According to PBEsol, Cd4SSe2Te (R3m) has a mean atomic volume of 28.6 Å3/atom.